Calculated properties

Ru3O4 [P2/m] was studied in r2SCAN, where its net moment equals 0.02 μB/atom.